First-principles data

rMS-RPBEl run on CaYSe2 (space group P4/mmm) finished: electronic density of states near the Fermi level (within about 0.4 eV) = 0.307 states/eV per atom
HSE06 run on ScTe (space group P63/mmc) finished: electronic density of states near the Fermi level (within about 0.4 eV) = 0.491 states/eV per atom
MACE-MPA-0 (machine-learned potential) run on BaAu2Ga2 (space group P4/nmm) finished: formation energy = -0.59 eV/atom
r2SCAN run on Ni2AlB2 (space group Cmmm) finished: lattice parameter along the a axis = 2.957 Å, b = 10.96 Å, c-axis lattice parameter = 2.816 Å, crystallographic density D_x = 6.038 g/cm3, average nearest-neighbor distance ⟨d_NN⟩ = 2.013 Å, average bond length from Ni to its 6 closest atoms = 2.166 Å
r2SCAN run on Ti2Al3Pt3 (space group R-3m), 1/1 superlattice finished: mean atomic volume = 15.1 A^3/atom
r2SCAN run on Zr4TaWAu2 (space group P4/mmm), 1/1 superlattice finished: formation energy = -0.26 eV/atom
HSE06 run on orthorhombic Ti3Sn finished: formation energy = -0.32 eV/atom
mBJ run on MgZnPN3 (space group Cm), 1 + 1 superlattice finished: effective mass of electrons = 0.39 m_0
PET-OMat-S (machine-learned potential) run on SnPbMg2Se2Te2 (space group P3m1), 1/1 superlattice finished: mean atomic volume = 32.7 A^3/atom
MACE-MPA-0 (machine-learned potential) run on MoCr5AlGa (space group P-4m2), 2/2 superlattice finished: mean atomic volume = 12.8 A^3/atom
PET-MAD-S 1.6 (machine-learned potential) run on Ba2Ag2BiSb (space group P-3m1), 2/2 superlattice finished: mean atomic volume = 32.5 A^3/atom
TASK run on SrNiCuGe (space group P63mc) finished: electronic density of states near the Fermi level (within about 0.4 eV) = 0.402 states/eV per atom
HSE06+D3(BJ) run on ZrTiS4 (space group P2/m) finished: calculated E_gap = 1.02 eV
PET-MAD-S 1.6 (machine-learned potential) run on Sc2C (space group Fd-3m) finished: formation energy = -0.62 eV/atom
LDA run on Cu3FeSe2S2 (space group Cmm2), 1 + 1 superlattice finished: formation energy = -0.28 eV/atom
PBEsol run on In3Ga3P4As2 (space group C222), 2 + 2 superlattice finished: calculated E_gap = 0.56 eV